trigonal Cl2SSr2 (space group P-3m1); r²SCAN+rVV10; hole polaron level depth (ε_pol − E_VBM) 1.79 eV; self-trapping energy for holes 0.76 eV; hole polaron hopping barrier 0.32 eV
hexagonal Al12CaO19 (space group P63/mmc); r²SCAN; hole polaron level depth (ε_pol − E_VBM) 1.89 eV; self-trapping energy for holes 0.64 eV